Compound & Symmetry & Case & measured & Functional & Remark & Result \\
\hline
Sr16MgCo7Nb8O48 & R-3 & - & - & r²SCAN+U & - & formation energy -2.84 eV per atom \\
Ca5Ga2As6 & Pbam, #55 & - & - & r²SCAN & - & incompressibility 54 GPa \\
Cs2KAuGe4 & Pmmn, #59 & - & - & r²SCAN & - & formation energy -0.32 eV per atom \\
Na4Ni5O10 & P-1, #2 & - & - & r²SCAN+U+rVV10 & the magnetic order is undecided & magnetic moment per atom 0.00 μB/atom \\
beta-lanthanum scandium borate & R32, #155 & - & LaSc3(BO3)4 (phase not stated): refractive index 1.8272 (single crystal, at 1000 nm, along y) & HSE06, of the electrons alone, at long wavelengths & - & optical anisotropy Δn 0.080; n 1.814 \\
BaPb3O4 & P-62c, #190 & - & - & DD-r²SCANH with spin-orbit coupling & - & smallest vertical gap relative to the band gap E_g, both from DD-r2SCANH 0.00 eV \\
ordered AlSb0.5P0.5 & P-4m2, #115 & - & - & HSE06 & - & magnetic moment per atom 0.00 μB/atom \\
RhSi & Pnma & - & density 8.071 g/cm³ (MnP type, X-ray density) & r²SCAN & - & mass density 7.96 g/cc; decomposition energy (negative if stable) -49 meV/atom; cohesive energy per atom 5.89 eV per atom; electronic density of states at the Fermi level N(E_F) 0.27 per eV per atom \\
rhombohedral BiAlO3 & - & - & - & the study of doping limits (r²SCAN+rVV10, against HSE06's band edges) & - & n-type doping limit (E_CBM − E_F) 1.12 eV; E_F − E_V at the p-type doping limit 0.81 eV \\
molybdenum monoarsenide & P-6m2, #187 & - & - & r²SCAN+rVV10 & - & incompressibility 202 GPa \\
Pb23TiSn8Te32 & Cm, #8 & - & - & r²SCAN+rVV10 & - & shear modulus G 24 GPa; Young's modulus 60 GPa \\
Y31RuAg32 & Im-3m & - & - & r²SCAN & - & formation energy -0.30 eV per atom \\
Ca7Mg4AuO12 & Cm, #8 & - & - & PBE0 & - & magnetic moment per atom 0.00 μB/atom \\
MoNi9Zn2(101) surface & P4/mmm, #123 & - & - & r²SCAN & - & surface formation energy 2.59 J/m² \\
KCuTe2 & P21/c & - & - & r²SCAN+rVV10 & - & magnetic moment per atom 0.00 μB/atom \\
Y5Bi3 & Pnma, #62 & - & - & r²SCAN & - & calculated band gap 0.00 eV \\
Nb10C7 & C2/m & - & - & r²SCAN & - & surface formation energy of the most favourable termination of the easiest face at the C-rich extreme 2.07 J/m²; work function of the most stable termination of the lowest-energy surface in the C-rich limit 3.75 eV \\
Na7Sr8Mn8AgH48 & Cm, #8 & - & - & r²SCAN & - & shear modulus G 23 GPa; Young's modulus 56 GPa \\
Zn11BeTi24O60 & Imm2, #44 & - & - & r²SCAN & - & volume per atom 13.1 Å³ per atom \\
Hf8Ti8Pd48C & P3m1 & no spin & - & r²SCAN & - & volume per atom 15.2 Å³ per atom \\
RbSbSe2 & C2/c, #15 & - & - & r²SCANh & - & volume per atom 36.9 Å³ per atom \\
YNi4As2 & P42/mnm, #136 & - & - & r²SCAN & - & formation energy -0.65 eV per atom \\
Cs3Te22 & I4/m, #87 & - & - & r²SCAN+rVV10 & - & formation energy -0.28 eV per atom \\
Zn2Al2S5 & P21, #4 & - & - & r²SCAN & - & r2SCAN high-frequency relative permittivity 4.84 \\
CuCdAlTe3 & Cm & - & - & r²SCAN+rVV10 & - & calculated E_g^dir 0.97 eV \\
tetragonal spinel manganese orthotitanate & - & gap: HSE06, wavelength: 589, thickness: 500 & - & r²SCAN+U with independent particles and HSE06's gap, at long wavelengths & - & independent-particle refractive index in the long-wavelength limit 2.15; independent-particle birefringence Δn in the long-wavelength limit 0.018 \\
Li16Mn7VTe8O48 & R3 & - & - & r²SCAN+U & - & volume per atom 9.4 Å³ per atom \\
Ti2In2N & R-3m & - & - & r²SCAN & - & incompressibility 113 GPa \\
ordered GaSe0.5S0.5 & P-3m1, #164 & - & - & r²SCAN+rVV10 & - & formation energy -0.71 eV per atom \\
BaHfSi3O9 & P-6c2, #188 & neutral V_Si center, Si-rich & - & r²SCAN & - & defect formation enthalpy ΔH_f 13.39 eV \\
La3ZrIn12 & P4/mmm, #123 & - & - & r²SCAN & - & incompressibility 59 GPa \\
Pb2MgTeO6 & Fm-3m, #225 & - & - & DD-RSH-CAM with spin-orbit coupling & - & calculated band gap 4.52 eV \\